{"formula": "bare TiN(100) surface", "case": "reaction Mo(CO)6 → Mo(CO)5* + CO* at a full inhibitor layer of 1,3-dimethylimidazol-2-ylidene (bound by IMe → C5H7N2* + ½ H2; 3.4 per nm²), in-plane cell area 1.78 nm²", "xc": "optB88-vdW//r²SCAN+rVV10", "remark": "not checked against measurements; a product has no bond to the surface, and might desorb; its electronic state is in doubt", "ΔE_rxn (separated reactants → adsorbed products) [eV]": -0.89}
{"formula": "amorphous HfO₂ surface bearing 6.7 OH groups per nm²", "case": "HfCl4 adsorbed on a full inhibitor layer of 1,2-ethanedithiol (bound by ethanedithiol + OH* → C2H5S2* + H2O; 3.3 per nm²), in-plane cell area 1.19 nm²", "xc": "transition-state theory on r²SCAN+rVV10", "remark": "not checked against measurements; one patch of a glass that a learned potential made; with estimated vibrations", "Arrhenius activation energy of molecular desorption at 250 °C [eV]": 1.13, "log10 of the pre-exponential for desorption of the adsorbed molecule without reaction, in s⁻¹, at 250 °C": 18.2, "log10 of the rate coefficient for molecular desorption in s⁻¹ at 150 °C": 4.8, "log10 of the rate coefficient for molecular desorption in s⁻¹ at 250 °C": 7.4, "log10 of the rate coefficient for molecular desorption in s⁻¹ at 350 °C": 9.1}
{"formula": "bare W(110)", "case": "reaction Mo(C6H6)2 → C12H11Mo* + H* (by C-H scission) at a full inhibitor layer of butanethiol (bound by BuSH → C4H9S* + ½ H2; 6.1 per nm²), 1.48 nm² cell, gas at 10 Pa", "xc": "transition-state theory on optB88-vdW//r²SCAN+rVV10", "remark": "not checked against measurements; a structure isn't fully relaxed; from a constrained structure, not a true saddle; the final products' energy is unknown; the inhibitors move aside, over an unknown barrier; with estimated vibrations", "log₁₀ of the net reaction rate per surface site (s⁻¹) at 150 °C, side reactions ignored": -71.8, "log₁₀ of the net reaction rate per surface site (s⁻¹) at 250 °C, side reactions ignored": -58.3, "log₁₀ of the net reaction rate per surface site (s⁻¹) at 350 °C, side reactions ignored": -49.0}
{"formula": "clean Ru(0001) surface", "case": "tris(acetylacetonato)rhodium adsorbed, in-plane cell area 1.57 nm²", "xc": "transition-state theory on r²SCAN+rVV10", "remark": "crowded by its periodic images; the adsorbed molecule has a nearly broken bond", "Arrhenius activation energy of molecular desorption at 250 °C [eV]": 4.67, "log10 of the pre-exponential for desorption of the adsorbed molecule without reaction, in s⁻¹, at 250 °C": 22.6, "log10 of the rate coefficient for molecular desorption in s⁻¹ at 150 °C": -33.1, "log10 of the rate coefficient for molecular desorption in s⁻¹ at 250 °C": -22.4, "log10 of the rate coefficient for molecular desorption in s⁻¹ at 350 °C": -15.2, "log10 of the rate coefficient for molecular desorption in s⁻¹ at 450 °C": -10.0}
{"formula": "amorphous SiO2 with 4.1 OH per nm²", "case": "reaction [C6H5O3P]H* + HfCl4 → [C6H5O3P]HfCl3* + HCl at a full inhibitor layer of phenylphosphonic acid (bound by PhPO3H2 + OH* → PC6H6O3* + H2O; 3.4 per nm²), less one molecule per cell,, 1.45 nm² cell", "xc": "rev-vdW-DF2//r²SCAN+rVV10", "remark": "not checked against measurements; one patch of a glass that a learned potential made; the slab has a lower form", "reaction energy including product desorption, relative to the separated reactants [eV]": -0.92}
{"formula": "Si(100)-(2×1), with one H on each dimer atom", "case": "reaction Hf(MeCp)2Me(OMe) → Hf(MeCp)2(OMe)* + Me* (opening one of the surface's Si-Si bonds; Hf(MeCp)2Me(OMe) = methoxo(methyl)bis(methylcyclopentadienyl)hafnium), 1.18 nm² cell, gas at 10 Pa", "xc": "transition-state theory on rev-vdW-DF2//r²SCAN+rVV10", "remark": "this method missed its lab check on sticking probabilities; from a constrained structure, not a true saddle; the product can fall back, so it assumes a further step that takes 1 s; with estimated vibrations", "log₁₀ of the net reaction rate per surface site (s⁻¹) at 150 °C, side reactions ignored": -12.6, "log₁₀ of the net reaction rate per surface site (s⁻¹) at 250 °C, side reactions ignored": -11.4, "log₁₀ of the net reaction rate per surface site (s⁻¹) at 350 °C, side reactions ignored": -12.1, "log₁₀ of the net reaction rate per surface site (s⁻¹) at 450 °C, side reactions ignored": -12.7}
{"formula": "bare Cu(111)", "case": "reaction [C6H6N]* + Ta(NMe2)5 → NMe2* + [C6H6N]Ta(NMe2)4 (Ta(NMe2)5 = pentakis(dimethylamido)tantalum) at a full inhibitor layer of aniline (bound by aniline → C6H6N* + ½ H2; 5.4 per nm²), less one molecule per cell,, 1.48 nm² cell, gas at 10 Pa", "xc": "transition-state theory on optB88-vdW//r²SCAN+rVV10", "remark": "not checked against measurements; a surface atom is drawn up, over an unknown barrier; an inhibitor lifts off the surface, over an unknown barrier; from a constrained structure, not a true saddle; the products lie above the transition state; with estimated vibrations", "Arrhenius activation energy Ea with the adsorbed state as initial state, T = 250 °C [eV]": 1.66, "log10[k(250 °C)/s⁻¹] for the adsorbed precursor state reacting": -1.9, "log10 γ (γ = reaction probability per collision) at 250 °C": -17.4}